DFT results

We ran transition-state theory with Eckart tunneling on ωB97M-V//ωB97X-D3(BJ) on gas-phase ligand exchange between MoCl4 and SiH2I2 to form MoCl3I and SiH2ClI (remark: not checked against measurements) and found that its log10 P_rxn (per collision, T = 100 °C, high-pressure limit) is -14.7, its log10 P_rxn (per collision, T = 200 °C, high-pressure limit) is -12.7, its log10 P_rxn (per collision, T = 300 °C, high-pressure limit) is -11.4 and its log10 P_rxn (per collision, T = 400 °C, high-pressure limit) is -10.5.

We ran transition-state theory with Eckart tunneling on ωB97M-V//ωB97X-D3(BJ) on the gas-phase silylation Pt(MeCp)(CH3)3 + Si2H6 → Pt(MeCp)(SiH3)(CH3)2 + SiH3CH3 (remark: not checked against measurements; part of the path wasn't followed, so the barrier may be higher; a far lower saddle may exist) and found that its log10 P_rxn (per collision, T = 100 °C, high-pressure limit) is -28.7, its log10 P_rxn (per collision, T = 200 °C, high-pressure limit) is -24.2, its log10 P_rxn (per collision, T = 300 °C, high-pressure limit) is -21.2 and its log10 P_rxn (per collision, T = 400 °C, high-pressure limit) is -19.0.